wurtzite gallium mononitride, (Be_i + P_N) complex, charge +1, spin 1/2, about Cs symmetry, nucleus: Ga with 4 N at 1.93 to 2.02 Å, 3.74 Å from the atom with the most spin, mean of 2 alike by r²SCAN on HSE06 geometries (remark: this charge is never the stable one) -> ⁶⁹Ga quadrupolar coupling constant C_Q 23.2 MHz, spin density integrated over the atom's Voronoi cell 0.010 electrons